theta-Al₂O₃, erbium incorporated on the aluminum sublattice (ErAl) (4-fold site), 1 out of 24 by MS1 → net spin magnetic moment per cell 3 Bohr magnetons, max. atomic spin moment ms 2.865 Bohr magnetons
Ca₂SnGeTe₄ (P2/m, no. 10), antimony incorporated on the tin sublattice (SbSn), 1 out of 4 by PBEsol (remark: doubtful: the cell isn't fully relaxed) → net spin magnetic moment per cell 0.184 Bohr magnetons, max. atomic spin moment ms 0.054 Bohr magnetons
RbKHgTe (F4̄3m, no. 216), barium incorporated on the potassium sublattice (BaK), 1 out of 8 by PBEsol (remark: doubtful: the moment doesn't fit the electron count, so bands are partly filled on this k-mesh) → net spin magnetic moment per cell 0.669 Bohr magnetons, max. atomic spin moment ms 0.027 Bohr magnetons
Lu₂GeSiO₇ (Cm, no. 8), neutral lutetium vacancy (VLu), 33-site supercell by BEEF-vdW → net spin magnetic moment per cell 3 Bohr magnetons, max. atomic spin moment ms 0.495 Bohr magnetons
stannite-type Cu₂MnGeSe₄, neutral lithium in an interstitial position (Liᵢ), 32-site supercell by HSE06 → net spin magnetic moment per cell 19.48 Bohr magnetons, max. atomic spin moment ms 4.485 Bohr magnetons
In3GaN4 (P-4m2), neutral In vacancy (site 2 of 2), 32-atom cell by GAM → net spin magnetic moment per cell 3 Bohr magnetons, max. atomic spin moment ms 0.508 Bohr magnetons
CaGa₄O₇ (C2/c, no. 15), carbon incorporated on the oxygen sublattice (CO) (site 1 of 4), 1 out of 14 by LDA → net spin magnetic moment per cell 2 Bohr magnetons, max. atomic spin moment ms 0.766 Bohr magnetons
YBiO₂I₂, tellurium incorporated on the iodine sublattice (TeI) (next to 1 Bi, 4 I, 4 O and 4 Y) in a sheet, 1 out of 8 by LDA (remark: doubtful) → net spin magnetic moment per cell 0.333 Bohr magnetons, max. atomic spin moment ms 0.118 Bohr magnetons
InAl3B2P6 (P3m1), neutral P vacancy (site 6 of 6), 36-atom cell by LDA → net spin magnetic moment per cell 0.984 Bohr magnetons, max. atomic spin moment ms 0.118 Bohr magnetons
SiBiSe3 (R-3), In substituting for Si, 1 in 6 by SCAN+rVV10 (remark: doubtful) → net spin magnetic moment per cell 0.126 Bohr magnetons, max. atomic spin moment ms 0.011 Bohr magnetons
VB₂F₈ (C2/m, no. 12), oxygen incorporated on the fluorine sublattice (O_F) (site 3 of 3), x_O = 3.12% by r2SCAN+D3(BJ) → net spin magnetic moment per cell 11 Bohr magnetons, max. atomic spin moment ms 2.449 Bohr magnetons
ilmenite-type ZnGeO₃ (R3̄, no. 148), iron incorporated on the zinc sublattice (FeZn), 1 out of 8 by r2SCAN (remark: doubtful: the run may have ended in a false, metastable or unconverged electronic or spin state) → net spin magnetic moment per cell 4.074 Bohr magnetons